First-principles data

KNa2BaFeTi3Si4O18 [P1]
functional: r2SCAN+U shifted to the HSE06 gap
refractive index extrapolated to infinite wavelength: 1.81
high-frequency dielectric constant: 3.28
RI at 589 nm: 1.85
Δn (long-wavelength limit): 0.079
optical birefringence at 589 nm: 0.092
νd: 30

LaSc(BO3)2 [R-3]
functional: r2SCAN shifted to the HSE06 gap
refractive index extrapolated to infinite wavelength: 1.80
high-frequency dielectric constant: 3.23
RI at 589 nm: 1.82
Δn (long-wavelength limit): 0.061
optical birefringence at 589 nm: 0.063
νd: 53

Ti2IBrCl2 [Pmn21]
functional: r2SCAN+U+rVV10 shifted to the HSE06 gap
refractive index extrapolated to infinite wavelength: 1.96
high-frequency dielectric constant: 3.85
RI at 589 nm: 2.04
Δn (long-wavelength limit): 0.100
optical birefringence at 589 nm: 0.164
direct absorption onset at α = 1 μm⁻¹: 2.71 eV

SrGeSe2 [C2/c]
functional: r2SCAN+rVV10 shifted to the HSE06 gap
refractive index extrapolated to infinite wavelength: 2.77
high-frequency dielectric constant: 7.66
RI at 589 nm: 3.27
Δn (long-wavelength limit): 0.218
optical birefringence at 589 nm: 0.219
direct absorption onset at α = 1 μm⁻¹: 2.02 eV

Ca2MgCr2O8·2H2O [P-1]
functional: r2SCAN+U shifted to the HSE06 gap
refractive index extrapolated to infinite wavelength: 1.90
high-frequency dielectric constant: 3.60
RI at 589 nm: 1.96
Δn (long-wavelength limit): 0.101
optical birefringence at 589 nm: 0.125
direct absorption onset at α = 1 μm⁻¹: 2.45 eV

BaSr8As6 [R-3]
functional: r2SCAN+rVV10 shifted to the HSE06 gap
refractive index extrapolated to infinite wavelength: 2.75
high-frequency dielectric constant: 7.55
RI at 589 nm: 3.62
Δn (long-wavelength limit): 0.023
optical birefringence at 589 nm: 0.477
direct absorption onset at α = 1 μm⁻¹: 1.74 eV

NaY(SeO3)2 [Pna21]
functional: r2SCAN shifted to the HSE06 gap
refractive index extrapolated to infinite wavelength: 1.81
high-frequency dielectric constant: 3.28
RI at 589 nm: 1.84
Δn (long-wavelength limit): 0.114
optical birefringence at 589 nm: 0.122
νd: 39

C17H14O3S2 [P-1]
functional: r2SCAN+rVV10 shifted to the HSE06 gap
refractive index extrapolated to infinite wavelength: 1.90
high-frequency dielectric constant: 3.61
RI at 589 nm: 1.98
Δn (long-wavelength limit): 0.331
optical birefringence at 589 nm: 0.416
νd: 14